Q: What does MACE-MPA-0 (machine-learned potential) give for LaY3C8 (Immm)?
A: The shear sound speed (polycrystalline) is 2.609 km/s and the θD from the mean sound velocity is 355.7 K.

Task: estimate the HSE result for Mn₂P (I4/mcm, tetragonal).
Answer: lowest q = 0 optical phonon frequency ν_opt (minus sign if imaginary) -556.4 cm-1

Task: estimate the HISS result for CaNRh (P4₂/mmc, tetragonal).
Answer: volume per atom 16.2 A^3/atom

Q: What does WC give for CS₃Sc₄ (I4/mmm, tetragonal)?
A: The near-Fermi-level density of states (DOS, window half-width ≈ 0.2 eV) is 0.370 states/eV per atom.

Q: What does BLYP give for SrPdCd (P-6m2)?
A: The E_f is -0.67 eV per atom.

Q: What does mBEEF give for AlFe₂Mn₄Pb (I4/mmm, tetragonal) (remark: doubtful)?
A: The volume per atom is 14.5 A^3/atom.

Task: estimate the SCAN result for Ag₂HgS₂Se₂Sn (Fmm2, orthorhombic) (-1.2% biaxial strain in the (001) plane).
Answer: computed Eg 0.00 eV

Q: What does rev-vdW-DF2 give for Br₃I₂LiTl₄ (C2/m, monoclinic)?
A: The electron effective mass m* is 0.48 m_e.